Si, Tc_Si, charge 0, spin 1/2, about D2d symmetry, nucleus: Si with 4 Si at 2.35 to 2.36 Å, 3.87 Å from the atom with the most spin, mean of 8 alike by PBEsol on HSE06 geometries (remark: another electronic state than HSE06's; not a gapped ground state in this method) -> Voronoi atomic spin population ρ 0.003 electrons